Calculated properties

Compound; Symmetry; Functional; Result
Ti8InSb2; C2/m; r²SCAN; stiffness coefficient c46 2.5 GPa
defect pyrochlore CsFe2F6; Pnma, no. 62; r2SCAN+U; "stiffness coefficient c44 31.1 GPa; stiffness coefficient c55 18.1 GPa; stiffness coefficient c66 26.2 GPa"
Ba2Pd6SnB; R-3m, no. 166; r²SCAN; "stiffness coefficient c11 115 GPa; stiffness coefficient c12 68.4 GPa; stiffness coefficient c13 76.1 GPa; stiffness coefficient c33 132 GPa; stiffness coefficient c44 27.1 GPa; stiffness coefficient c14 -6.6 GPa"
C9H10BF3N3P; P21, no. 4; r2SCAN+rVV10; stiffness coefficient c46 1.0 GPa